Crystal & Symmetry & Functional & Remark & Result \\
\hline
NiTi$_{2}$P$_{2}$ & P6$_{3}$/mmc, no. 194 & r2SCAN & - & unscreened intraband plasma energy 2.23 eV; lowest volume plasmon energy E$_{p}$ 19.87 eV; solar absorptance of an opaque sample 45 %; VLT (10 nm film) 28 %; spectral extent of optical hyperbolicity 0.00 eV; average interband ε₂ between 800 and 2500 nm 41 \\
MgBi$_{2}$Se$_{4}$ & Fd-3m, no. 227 & r²SCAN+rVV10 & - & average electron effective mass 0.26 m₀ \\
PaNdSe$_{4}$ & C2/m, no. 12 & HSE06 & 4f levels left out & calculated energy band gap 1.81 eV \\
GaZn$_{4}$La$_{2}$Si$_{3}$ & P-4m2, no. 115 & r2SCAN & - & CIELAB lightness 80; a* value 1; CIELAB yellow-blue coordinate b* 0.00; C*$_{ab}$ 1 \\